According to PBE0-D3(BJ) on r2SCAN+rVV10 geometries, the reaction Al-O + HBr → Al-Br + H-O of one molecule with one Al-O bond in amorphous Al2O3 (at one 1.74 Å bond picked as typical, with the attacked Al bonded to 4 O, and the leaving O to 3 Al at angles of 114° and 116° to the bond) (remark: not checked against measurements; a learned potential made the glass; other bonds change too; the search is unsure in glasses with a metal) has a reactant complex energy with respect to the isolated molecule and the empty glass of 1.42 eV. At the ωB97M-V/SMD//B3LYP-D4 with no outer waters level, the uncharged aqueous species [Ge(C₆H₄O₂)(OH)₂(H₂O)] (trigonal bipyramidal, singlet, ligand bound by 2 phenolic O; ligand, in any protonation state: catecholate) shows a Ge IAO atomic charge of 1.74 e, an intrinsic atomic orbital charge on the catecholate ligand of -1.08 e, a mean q_IAO per OH ligand of -0.45 e, a q_IAO(H2O ligand) of 0.24 e and a q_IAO(most positive H) of 0.451 e. According to HSE06, an O vacancy holding one H in amorphous Ga-Zn oxide (Ga:Zn = 5:1) (remark: a learned potential made the glass; not checked against measurements) has a standard deviation over sites of the lowest single-hop barrier, charge +1, from H on metal to a hydroxyl of 0.26 eV and a standard deviation over sites of the lowest single-hop migration barrier for H moving between metal atoms, charge state +1 of 0.54 eV. According to r2SCAN+rVV10, P42/nmc-phase ZrO₂ whose cation sites are 12.5% In and whose O sites are 3.12% vacant, the vacancies compensating the dopant (relaxed lattice parameters and positions (zero stress), one Zr₂₈In₄O₆₂ SQS, no configurational averaging) has a cell volume normalized per cation site of 33.60 Å3. At the r2SCAN with semicore states level, a Ga atom (bonded to 4 O at 1.83 to 1.91 Å) (the lower in coupling of 2 such) in a-InGaZnO₄ (cooling rate 270 K/ps) (quenched sample no. 7, free of defects) (remark: such values missed their lab check; a learned potential made the glass) shows a ⁷¹Ga quadrupolar coupling constant C_Q of 19.8 MHz. According to ωB97X-D3(BJ), an intermediate of the gas-phase ligand exchange Rh(hfac)(CO)2 + AlH3 → RhH(CO)2 + AlH2(hfac) (singlet, with both the old and the new bonds; hfac: hexafluoroacetylacetonate) has an Al–O distance (bond formed in the reaction) of 1.84 Å and a MBO of the Al–O bond that forms in the reaction of 0.66. At the r2SCAN + a Boltzmann size-effect model level, C49 hafnium disilicide [Cmcm] ((011) single crystal, transport along [100], fully diffuse surface scattering (p = 0)) (remark: not checked against measurements; its bulk resistivity comes from a calculation that missed its lab check) shows a ρ_film (5 nm, 295 K) of 40.0 μΩ cm, a ρ_film (10 nm, 295 K) of 27.7 μΩ cm and a ρ_film (20 nm, 295 K) of 20.8 μΩ cm. According to ωB97M-V//ωB97X-D3(BJ), the NH₂⁺ + YBr₂ + 2e⁻ fragmentation channel of gas-phase YBr₂(NH₂) under electron impact (remark: not checked against measurements) has a 0 K thermochemical threshold energy of 15.51 eV.